Simulation summary

| Formula | Symmetry | Theory | Formation energy from the elements [eV atom⁻¹] |
|---|---|---|---|
| TaNTe | P4/nmm, tetragonal | r2SCAN meta-GGA | -0.66 |
| Cu2HgGeSe3S | Cm, monoclinic | HSE06 hybrid DFT | -0.37 |
| Sb8Te | R3, rhombohedral | r²SCAN+D4 | 0.00 |
| ZnGaAlGeN4 | I-4, tetragonal | HSE06 hybrid DFT | -0.64 |